Simulation summary

With DFT (PBEsol), we obtain for MnPdP [P-62m] (spins 120° order) a magnetic moment of 0.00 μB per atom.
With DFT (PBEsol), we obtain for Ni₄RuSi₅ [#65] a formation energy of -0.43 eV per atom.